First-principles data

We ran GGA-PBEsol on InScMo2O8 [P-3m1] and found that its Debye temperature from elastic constants is 273.7 K.

We ran GGA-PBEsol on CaTl2Te4 [Cccm, no. 66] and found that its Debye temperature from elastic constants is 136.7 K.

We ran r²SCAN on NbAu3 [Pmmn] and found that its Debye temperature from elastic constants is 247.7 K.

We ran GGA-PBEsol on HfSnSi2O8 [I-4m2, no. 119] and found that its Debye temperature from elastic constants is 600.1 K.

We ran GGA-PBEsol on SrLiAs [P6_3/mmc, no. 194] and found that its Debye temperature from elastic constants is 341.4 K.

When TaTi2Ru [P4/mmm, no. 123] is calculated with GGA-PBEsol, the Debye temperature from elastic constants is 377.1 K.

When Ti5Pt [Cmmm, no. 65] is calculated with GGA-PBEsol, the Debye temperature from elastic constants is 304.7 K.

We ran GGA-PBEsol on In5P2Sb3 [Imm2] and found that its Debye temperature from elastic constants is 224.3 K.

We ran HSE06 on La2InGa [P4/mmm, no. 123] and found that its Debye temperature from elastic constants is 222.1 K.

When CaP4 [P2_1/c, no. 14] is calculated with GGA-PBEsol, the Debye temperature from elastic constants is 357.2 K.

We ran GGA-PBEsol on Na3ClBr2 [P-3m1, no. 164] and found that its Debye temperature from elastic constants is 239.8 K.

We ran r²SCAN on Ga4PAs3 [P-4m2, no. 115] and found that its Debye temperature from elastic constants is 370.6 K.

We ran GGA-PBEsol on Mg3Cd3S5Se [P3m1, no. 156] and found that its Debye temperature from elastic constants is 247.5 K.

We ran HSE06 on ScMo5 [Cmmm] and found that its Debye temperature from elastic constants is 450.6 K.

We ran rev-vdW-DF2 on BaPdCuGa [R3m, no. 160] and found that its Debye temperature from elastic constants is 203.8 K.

When Mg2NiN2 [Fmmm] is calculated with SevenNet-l3i5 (machine-learned potential), the Debye temperature from elastic constants is 499.6 K.